Computed values

compound & symmetry & system & method & result \\
\hline
W$_2$FeB$_2$(112) surface & Immm & - & the study of adsorption in HSE06+D4 (starting from r2SCAN's structures) & ΔE_O* (HSE06+D4) -1.32 eV \\
tetragonal La5AuTe4 & I4/mmm, #139 & (001) surface plane & the study of adsorption in HSE06+D4 (starting from r2SCAN+rVV10's structures) & ΔE_O* (HSE06+D4) -1.28 eV; ΔE_S* (HSE06+D4) -1.64 eV; ΔE_O* − ΔE_S* at the HSE06-D4 level 0.361 eV \\
In4As3P & I-42m & (102) surface & the study of adsorption in HSE06+D4 (starting from r2SCAN+rVV10's structures) & ΔE_O* (HSE06+D4) 0.97 eV; ΔE_S* (HSE06+D4) 0.12 eV; ΔE_O* − ΔE_S* at the HSE06-D4 level 0.854 eV \\
La$_3$Pd$_4$(14$\bar{5}$0) surface & R$\bar{3}$ & - & the study of adsorption in HSE06+D4 (starting from r2SCAN's structures) & ΔE_O* (HSE06+D4) -2.12 eV \\
cadmium germanium phosphide chalcopyrite(100) surface & - & - & the study of adsorption in HSE06+D4 (starting from r2SCAN's structures) & ΔE_O* (HSE06+D4) -0.28 eV; ΔE_S* (HSE06+D4) -1.41 eV; ΔE_O* − ΔE_S* at the HSE06-D4 level 1.13 eV \\